Q: What does DFT-r2SCAN give for LaSc₂Si₄ (space group #71)?
A: The formation energy from the elements is -0.76 eV per atom.

Q: What does DFT-r2SCAN give for Al₂Ge₄La₃ (space group #12)?
A: The interband contribution to ε2 at 3 eV is 13 and the interband contribution to ε2 at 5 eV is 6.9.

Task: estimate the DFT-r2SCAN result for GePt₅Sb (space group #123).
Answer: real dielectric function ε1(633 nm) 6.0 and dielectric loss factor ε″ at 633 nm wavelength 35

Task: estimate the DFT-r2SCAN result for CSbV₂ (space group #194).
Answer: D(EF) 0.43 per eV per atom

Task: estimate the DFT-r2SCAN result for Cu₂Sr₂Zn₁₅ (space group #166).
Answer: copper 3d occupation number per atom 9.8, copper 3d band centre (filled states only, Fermi level at zero) -2.98 eV, zinc 3d occupation number per atom 10 and zinc 3d band centre (filled states only, Fermi level at zero) -7.65 eV

Task: estimate the DFT-r2SCAN result for Au₂Pd₅Te (space group #139).
Answer: reflectance at a wavelength of 450 nm 56 %, reflectance at a wavelength of 550 nm 62 %, reflectance at a wavelength of 633 nm 63 % and reflectance at a wavelength of 650 nm 63 %

Task: estimate the r2SCAN+rVV10 result for RbKAu4As2 (space group I-4).
Answer: formation energy from the elements -0.27 eV per atom

Q: What does r2SCAN+rVV10 give for AlGa₇Sb₈ (space group #216)?
A: The theoretical electronic band gap is 0.58 eV.